Relaxed structures from a DFT study of the reaction In (adatom) + Ga (top layer) → In (top layer) + Ga (adatom) (an adatom's exchange into the top layer) on clean GaAs(110)

They can include metastable forms and reference structures, such as a clean host or a free molecule. Learned potentials proposed many of the starting structures, and made any amorphous part.

A slab (As30Ga30H12In, net moment 1 μB), relaxed in r2SCAN+rVV10 with the first 24 atoms held:
73
Lattice="11.9806 0 0 0 11.2954 0 0 0 22.5" pbc="T T F"
H 0 0.529 6.033
H 3.994 0.529 6.033
H 7.987 0.529 6.033
H 1.997 3.73 6
H 5.99 3.73 6
H 9.984 3.73 6
H 0 6.176 6.033
H 3.994 6.176 6.033
H 7.987 6.176 6.033
H 1.997 9.378 6
H 5.99 9.378 6
H 9.984 9.378 6
As 0 1.412 7.282
As 3.994 1.412 7.282
As 7.987 1.412 7.282
Ga 1.997 2.824 7.282
Ga 5.99 2.824 7.282
Ga 9.984 2.824 7.282
As 0 7.06 7.282
As 3.994 7.06 7.282
As 7.987 7.06 7.282
Ga 1.997 8.472 7.282
Ga 5.99 8.472 7.282
Ga 9.984 8.472 7.282
Ga 0.006 5.576 9.246
Ga 3.993 5.576 9.247
Ga 7.981 5.576 9.246
Ga 3.994 11.219 9.242
Ga 7.991 11.216 9.235
Ga 11.977 11.214 9.233
As 2 4.16 9.294
As 5.987 4.16 9.294
As 9.984 4.171 9.286
As 1.998 9.805 9.297
As 5.99 9.805 9.298
As 9.983 9.801 9.288
As 11.977 1.329 11.246
Ga 9.983 8.363 11.247
As 3.995 1.313 11.273
As 7.99 1.327 11.251
Ga 1.999 2.738 11.264
Ga 5.989 2.74 11.264
Ga 9.984 2.757 11.254
As 3.992 6.947 11.286
As 0.007 6.958 11.274
As 7.978 6.958 11.274
Ga 1.999 8.382 11.27
Ga 5.985 8.38 11.268
As 9.984 4.236 13.231
As 9.986 9.762 13.225
As 1.972 4.16 13.274
As 6.014 4.161 13.275
As 1.988 9.808 13.274
As 6 9.807 13.272
Ga 3.996 11.21 13.318
Ga 8.024 11.202 13.262
Ga 11.948 11.204 13.259
Ga 3.993 5.564 13.355
Ga 0.001 5.659 13.387
Ga 7.986 5.654 13.387
Ga 2.032 2.316 14.824
Ga 5.944 2.316 14.823
Ga 9.98 2.414 14.766
Ga 1.979 7.969 14.854
Ga 5.998 7.967 14.85
Ga 9.981 8.284 15.194
As 8.026 1.162 15.417
As 11.935 1.161 15.416
As 3.99 1.087 15.516
As 3.99 6.791 15.494
As 8.005 6.837 15.528
As 11.956 6.838 15.532
In 9.98 10.576 16.904
